Calculated properties

Q: What does HSE06-D3(BJ)//r2SCAN+rVV10 with a ωB97M-V cluster correction give for the etch step (*O)2SiF2 + CF4(g) → (*O)SiF3 + *OCF3 (CF4 breaking the Si-O back bond) on α-quartz SiO2(0001) with a geminal silanol density of 9.7 nm⁻² (1.44 nm² supercell) (remark: not checked against measurements)?
A: The adsorption energy before reaction (negative if bound) is -0.13 eV and the reaction energy (from the separated reactants to the product) is 2.00 eV.

Q: What does rev-vdW-DF2//r2SCAN+rVV10 give for the etch step F2(g) → F (on a further Si and a further Si) + F (on the site's own Si), with the surface's Si-Si parted (the first reaction of F2 near the Si-Ge back bond of (*Ge)2SiF2; once the site has reacted with 1 F2; Ge in place of three of the site's Si neighbours) on F-terminated Si(100)-(2×1), one F per dimer atom (surface unit cell of 1.18 nm²) (remark: not checked against measurements)?
A: The adsorption energy before reaction (negative if bound) is -0.10 eV and the reaction energy (from the separated reactants to the product) is -5.90 eV.

Task: estimate the HSE06-D3(BJ)//r2SCAN+rVV10 result for the etch step (*Si)SiCl3 + Cl(g) → *Si• + SiCl4(g) (Cl• breaking the last Si-Si back bond; once the site has reacted with 2 Cl2) on Si0.5Ge0.5(100)-(2×1), with one Cl on each dimer atom (1.22 nm² cell) (remark: not checked against measurements; includes the strain of a crowded layer; one random arrangement of the alloy; without the halogen atom's spin-orbit coupling).
Answer: adsorption energy before reaction (negative if bound) -0.31 eV